DFT results

Task: estimate the SCAN result for cubic scandium dodecaboride.
Answer: calculated electronic band gap 0.00 eV
When ScB12 (phase not stated) is measured, the band gap is 0 eV (a metal, no gap).

Task: estimate the r2SCAN+D3(BJ)-ATM result for germanium tetrabromide [I-42m, #121] (under 3 GPa).
Answer: calculated electronic band gap 2.91 eV

Task: estimate the rev-vdW-DF2 result for dimorphite (As4S3) [Pnma].
Answer: calculated electronic band gap 1.66 eV

Task: estimate the HSEsol result for Sc2Ge2S7 [C2/m, #12].
Answer: calculated electronic band gap 1.39 eV

Q: What does HSE06 give for Y6In2N [Fm-3m]?
A: The calculated electronic band gap is 0.00 eV.

Q: What does HSE06 give for Te7O6F30 [R-3]?
A: The calculated electronic band gap is 4.78 eV.

Task: estimate the TPSS result for TaRh3Co3Al [Amm2] (+0.75% shear strain between [001] and [010]).
Answer: calculated electronic band gap 0.00 eV

Task: estimate the HISS result for Cu2W3Ta [Cmmm, #65] (uniaxially strained by -1.5% along [010]).
Answer: calculated electronic band gap 0.00 eV

Q: What does HISS give for C10H8Cl2F2N2Pt [P-1] (at 1.5 GPa)?
A: The calculated electronic band gap is 4.21 eV.

Task: estimate the HSE06 result for ordered Sn0.5Ge0.5S2 [P-42c, #112].
Answer: calculated electronic band gap 2.33 eV

Task: estimate the HSE06 result for GaCo4Fe8Ge3 [P-43m, #215].
Answer: calculated electronic band gap 0.00 eV

Q: What does HSE06+D3 give for beta-oxygen (O) (ε_biax = +2% in the (0001) plane)?
A: The calculated electronic band gap is 4.34 eV.

Task: estimate the rev-vdW-DF2 result for HfLi2Br6 [P-31m, #162].
Answer: calculated electronic band gap 3.10 eV

Q: What does PBEsol0 give for CSi5 [R32] (+1% biaxial strain in the (0001) plane)?
A: The calculated electronic band gap is 1.45 eV.

Task: estimate the PBEsol result for YCo5 [P6/mmm].
Answer: calculated electronic band gap 0.00 eV

Task: estimate the r2SCAN50 result for ordered InP0.25As0.5Sb0.25 [I-4, #82].
Answer: calculated electronic band gap 2.42 eV

Q: What does MS-PBEl give for Mn7LaO12 [Im-3, #204]?
A: The calculated electronic band gap is 0.00 eV.

Q: What does HSE06+D3(BJ) give for ReVSe4 [Cm, #8] (under 6 GPa)?
A: The calculated electronic band gap is 0.00 eV.

Q: What does HSE06 give for Zn2BeMnS4 [I-42m, #121] (at the lattice parameters of MgBeZn2S4)?
A: The calculated electronic band gap is 3.38 eV.

Task: estimate the HSE06+D3 result for carbon disulfide [Cmce, #64] (under 0.5 GPa).
Answer: calculated electronic band gap 4.01 eV

Task: estimate the HSE06 result for Zn5Hg2S7 [I-4m2, #119].
Answer: calculated electronic band gap 1.74 eV

Task: estimate the PBEsol result for GaAg2PtSc4 [R-3m, #166].
Answer: calculated electronic band gap 0.00 eV

Task: estimate the SCAN result for In2CuAgS4 [I-42m, #121].
Answer: calculated electronic band gap 0.28 eV

Task: estimate the r2SCAN+D3(BJ) result for SbAsTe3 [C2/m, #12].
Answer: calculated electronic band gap 0.25 eV